Computed values

When FeMn2Sb [Cmcm] is calculated with r2SCAN, the ΔE_f is 0.0 eV/atom.